First-principles data

Calculations on NaInSe2 (11-20) [No. 166] (6.0 Å film) with PBEsol yield an E_surf of 0.49 J/m^2.
Calculations on InGaPSb (11-20) [No. 160] (6.3 Å film) with PBEsol yield an E_surf of 0.43 J/m^2.
With PET-MAD-S 1.6 (machine-learned potential), we obtain for W2MoN3 (010) [No. 8] (8.6 Å film) an E_surf of 1.97 J/m^2.
Calculations on the (10-10) surface of Mg2CdZn3O6 [P31m] (9.9 Å film) with PET-OMat-S (machine-learned potential) yield an E_surf of 1.07 J/m^2.
With PBEsol, we obtain for GeSc2SeTe3 (100) [No. 44] (8.6 Å film) an E_surf of 0.31 J/m^2.
With r2SCAN, we obtain for TiNiSi4 (11-20) [No. 166] (9.1 Å film) an E_surf of 1.55 J/m^2.
With PET-MAD-S 1.6 (machine-learned potential), we obtain for the (110) surface plane of galena (PbS) (8.5 Å film) an E_surf of 0.29 J/m^2.
Calculations on zinc blende GaP (110) (3.8 Å film) with PBE yield an E_surf of 0.57 J/m^2. Measurements on the (110) surface of GaP (F-43m) find a surface energy of 1.5 J/m² (single crystal, (110) face, indentation bend fracture).
With PBEsol, we obtain for β-Ga2O3 (001) [No. 12] (11.3 Å film) an E_surf of 1.22 J/m^2.
Calculations on WGe2 (001) [No. 139] (16.4 Å film) with PET-OMat-S (machine-learned potential) yield an E_surf of 1.30 J/m^2.
With r2SCAN, we obtain for PtAs2 (10-11) [No. 164] (15.7 Å film) an E_surf of 0.58 J/m^2.
Calculations on the (010) surface of V2TaMoC4 [C2/m] (4.5 Å film) with PBEsol yield an E_surf of 3.36 J/m^2.
Calculations on the (100) surface of PtPdGeSi [Pmn21] (5.4 Å film) with MACE-MPA-0 (machine-learned potential) yield an E_surf of 1.21 J/m^2.
Calculations on GdYN2 (110) [No. 123] (9.8 Å film) with MACE-MPA-0 (machine-learned potential) yield an E_surf of 1.04 J/m^2.
Calculations on the (100) surface of HfSi4C5 [I-4] (14.1 Å film) with PBE (remark: doubtful: it includes the strain energy of another functional's geometry) yield an E_surf of 3.41 J/m^2.
With r2SCAN, we obtain for FeMoSi2 (001) [No. 4] (4.7 Å film) (remark: doubtful: it includes the strain energy of another functional's geometry) an E_surf of 2.23 J/m^2.